When VSi2O2N2 (P-3m1) is calculated with r²SCAN+rVV10, the G-modulus is 77 GPa and the E is 187 GPa.
When Pd3Pt3Cu2Zn4 (P4/mmm) is calculated with DFT-r2SCAN, the G-modulus is 48 GPa and the E is 131 GPa.
When PaOs (Cmcm) is calculated with DFT-r2SCAN, the G-modulus is 29 GPa and the E is 82 GPa.
We ran DFT-r2SCAN on PbCd4HfO8 (P2/m) and found that its G-modulus is 46 GPa and its E is 125 GPa.